pyrochlore Ta$_{2}$Hg$_{2}$O$_{7}$
functional: HSE
theoretical least direct gap: 2.68 eV
theoretical band gap with spin-orbit coupling: 1.99 eV
theoretical least direct gap with spin-orbit coupling: 2.57 eV
measured: band gap = 1.8 eV

C$_{7}$H$_{15}$ClN$_{2}$O$_{4}$ (space group P1)
functional: HSE
theoretical least direct gap: 6.44 eV
theoretical band gap with spin-orbit coupling: 6.35 eV

CaGe2O5 (space group Pbam)
functional: HSE
theoretical least direct gap: 4.88 eV
theoretical band gap with spin-orbit coupling: 4.88 eV

K2In2B2P4O16(OH)2 (space group P-1)
functional: HSE
theoretical least direct gap: 6.34 eV
theoretical band gap with spin-orbit coupling: 6.32 eV

InNaRbF$_{5}$ (space group C2/c)
functional: HSE
theoretical least direct gap: 7.25 eV
theoretical band gap with spin-orbit coupling: 7.19 eV

Na2LaIrO6 (space group P21/c)
functional: HSE
theoretical least direct gap: 1.19 eV

Li3TbY2Se6 (space group C2/m)
functional: HSE
remark: 4f levels left out
theoretical least direct gap: 2.96 eV

AmCe$_{3}$O$_{8}$ (space group R$\bar{3}$m)
functional: HSE
theoretical least direct gap: 1.97 eV

C$_{13}$H$_{10}$N$_{4}$O (space group P$\bar{1}$)
functional: r2SCAN+rVV10
theoretical least direct gap: 3.18 eV

C$_{8}$H$_{2}$Ag$_{5}$N$_{5}$O$_{9}$ (space group P$\bar{1}$)
functional: HSE
theoretical least direct gap: 2.91 eV
theoretical band gap with spin-orbit coupling: 2.76 eV

NbTaNa$_{2}$Te$_{4}$ (space group P$\bar{6}$m2)
functional: HSE
theoretical least direct gap: 1.00 eV
theoretical band gap with spin-orbit coupling: 0.49 eV
theoretical least direct gap with spin-orbit coupling: 0.72 eV

UKCsF$_{6}$ (space group P312)
functional: HSE
theoretical least direct gap: 3.59 eV

Li2AgSnF8 (space group Cmmm)
functional: r²SCAN
theoretical least direct gap: 1.35 eV
theoretical band gap with spin-orbit coupling: 1.31 eV

K$_{3}$Rb$_{2}$AtO$_{6}$ (space group C2/m)
functional: HSE
theoretical least direct gap: 2.67 eV
theoretical band gap with spin-orbit coupling: 2.68 eV
theoretical least direct gap with spin-orbit coupling: 2.71 eV

potassium pentaselenide (space group P2$_{1}$2$_{1}$2$_{1}$)
functional: HSE
theoretical least direct gap: 1.63 eV
theoretical band gap with spin-orbit coupling: 1.56 eV

Ti$_{3}$Ca$_{4}$O$_{10}$ (space group I4/mmm)
functional: HSE
theoretical least direct gap: 3.87 eV
theoretical band gap with spin-orbit coupling: 3.39 eV

Al$_{3}$SnB$_{4}$O$_{12}$ (space group R32)
functional: HSE
theoretical least direct gap: 1.08 eV
theoretical band gap with spin-orbit coupling: 1.06 eV

lithium nitridotungstate (space group P4$_{2}$/nmc)
functional: HSE
theoretical least direct gap: 4.34 eV
theoretical band gap with spin-orbit coupling: 4.30 eV
theoretical least direct gap with spin-orbit coupling: 4.33 eV

MgCa$_{2}$TeO$_{6}$ (space group C2/m)
functional: r²SCAN
theoretical least direct gap: 4.10 eV
theoretical band gap with spin-orbit coupling: 3.97 eV

AlGaN$_{2}$ (space group I$\bar{4}$2d)
functional: HSE
theoretical least direct gap: 4.23 eV
theoretical band gap with spin-orbit coupling: 4.23 eV

VPbCaCl$_{6}$ (space group P$\bar{3}$1c)
functional: r2SCAN+U+rVV10
theoretical least direct gap: 2.83 eV
theoretical band gap with spin-orbit coupling: 2.07 eV

CeTl$_{4}$Se$_{4}$ (space group C2/m)
functional: HSE
theoretical least direct gap: 1.49 eV
theoretical band gap with spin-orbit coupling: 1.05 eV
theoretical least direct gap with spin-orbit coupling: 1.34 eV

HgLaCsTe$_{3}$ (space group Cmcm)
functional: r2SCAN+rVV10
theoretical least direct gap: 1.43 eV
theoretical band gap with spin-orbit coupling: 1.23 eV

Sn$_{2}$Ba$_{3}$As$_{4}$ (space group C2/c)
functional: HSE
theoretical least direct gap: 1.11 eV
theoretical band gap with spin-orbit coupling: 1.04 eV
theoretical least direct gap with spin-orbit coupling: 1.08 eV